{"compound": "amorphous multicomponent oxide with In, Ga and Zn cations in a mole ratio of 1:3:2", "system": "O atom (of a hydroxyl; neighbours Zn at 2.01 Å (which has 4 O), In at 2.21 Å (5 O), Zn at 2.23 Å (4 O); H at 0.971 Å; 0.97 Å from the defect) at interstitial H (charge +1; as a hydroxyl; nearest metals Zn at 2.4 Å, In at 2.5 Å, Zn at 2.6 Å, Ga at 2.8 Å and Zn at 3.5 Å)", "method": "LAK ΔSCF on r2SCAN geometries", "remark": "a learned potential made the glass; without the cell's charged background, about 0.2 eV higher per unit of positive charge", "O 1s binding energy relative to the average for oxygen in the defect-free film [eV]": 1.59}
{"compound": "HfO2/SiO2 on strained Si0.75Ge0.25(001) lattice-matched in plane to Si", "system": "O atom (bonded to 2 Si at 1.60 to 1.64 Å with an angle of 143°; 5.0 Å from the defect's centre; 1.1 Å into the amorphous SiO2 from the Si0.75Ge0.25/SiO2 interface at the channel's upper face) at a Si vacancy with added 3 H (charge -1; 3.2 Å into the Si0.75Ge0.25 from the Si0.75Ge0.25/SiO2 interface at the channel's upper face) in a stack", "method": "r2SCAN ΔSCF on HSE06 geometries", "remark": "atoms' shifts narrowly missed their lab check; one small model of the interface; the alloy is an ordered stand-in", "defect-induced shift in the O 1s binding energy of the same atom [eV]": -0.23}
{"compound": "β-Ga2O3", "system": "silicon replacing gallium adjacent to indium replacing gallium (SiGa–InGa), charge +1, on the Ga site with 6 O at 1.94 to 2.07 Å and the Ga site with 4 O at 1.84 to 1.87 Å, atom: O with 1 Si at 1.64 Å, 1 Ga at 1.88 Å and 1 In at 2.16 Å, 1.6 Å from the defect", "method": "r2SCAN ΔSCF", "remark": "such values missed their lab check", "O 1s XPS chemical shift vs. the equivalent site in the defect-free crystal [eV]": 1.16, "ΔEB(O 1s) relative to the perfect-crystal O site average [eV]": 1.28, "initial-state contribution to the O 1s core-level shift relative to the same site in the perfect crystal [eV]": 0.86, "final-state term of the O 1s CLS (referenced to the equivalent site in the defect-free bulk) [eV]": 0.30}
{"compound": "m-HfO2", "system": "copper interstitial defect adjacent to barium replacing hafnium (Cu_i–Ba_Hf), charge -3, atom: O with 1 Cu at 1.98 Å, 2 Hf at 2.03 to 2.11 Å, 1 O at 2.55 Å and 1 Ba at 2.59 Å, 2.0 Å from the defect", "method": "HSE06 ΔSCF on r2SCAN geometries", "remark": "such values missed their lab check", "O 1s XPS chemical shift vs. the equivalent site in the defect-free crystal [eV]": -1.33, "ΔEB(O 1s) relative to the perfect-crystal O site average [eV]": -1.59}
{"compound": "amorphous multicomponent oxide with In, Ga and Zn cations in a mole ratio of 3:2:1", "system": "O atom (neighbours Ga at 1.83 Å (which has 4 O), Zn at 2.00 Å (5 O), In at 2.38 Å (6 O), In at 2.38 Å (5 O); 2.33 Å from the defect) at an O vacancy (charge +2; the missing O was bonded to 1 In, 1 Ga and 2 Zn; nearest metals Ga at 2.3 Å, Zn at 2.3 Å, Zn at 2.5 Å, In at 2.6 Å and Zn at 3.1 Å)", "method": "HSE06 ΔSCF on r2SCAN geometries", "remark": "not checked against measurements; a learned potential made the glass; without the cell's charged background, about 0.2 eV higher per unit of positive charge", "O 1s binding energy relative to the average for oxygen in the defect-free film [eV]": 0.45}
{"compound": "amorphous InZnO_x (In/Zn = 1/2)", "system": "O atom (neighbours Zn at 1.95 Å (which has 4 O), In at 2.09 Å (6 O), Zn at 2.18 Å (5 O), In at 2.19 Å (5 O)), non-defective cell, melt-quench realization 4", "method": "HSE06 ΔSCF on r2SCAN geometries", "remark": "not checked against measurements; a learned potential made the glass", "O 1s binding energy relative to the average for oxygen in the defect-free film [eV]": -0.47}
{"compound": "amorphous GaZnO_x (Ga/Zn = 1/2)", "system": "O atom (neighbours Ga at 1.85 Å (which has 4 O), Ga at 1.92 Å (4 O), Ga at 2.00 Å (4 O); 2.51 Å from the defect) at interstitial H (charge -1; as H on metal; nearest metals Zn at 1.7 Å, Ga at 1.8 Å, Ga at 2.7 Å, Zn at 2.8 Å and Zn at 3.0 Å)", "method": "r2SCAN ΔSCF", "remark": "not checked against measurements; a learned potential made the glass; usually not the lowest form at this charge; includes a lasting rearrangement of the glass; without the cell's charged background, about 0.2 eV higher per unit of positive charge", "O 1s binding energy relative to the average for oxygen in the defect-free film [eV]": 0.56}
{"compound": "a-SiO2-coated a-InGaZnO4 (model structure 2)", "system": "O atom (bonded to 2 Si at 1.60 to 1.62 Å with an angle of 131°; 2.3 Å from the defect's centre; 3.8 Å into the amorphous SiO2 from the interface) at an O vacancy with added 2 F (charge 0; 5.3 Å into the amorphous SiO2 from the interface) in a stack", "method": "r2SCAN ΔSCF on HSE06 geometries", "remark": "atoms' shifts narrowly missed their lab check; one small model of the interface", "defect-induced shift in the O 1s binding energy of the same atom [eV]": 0.34}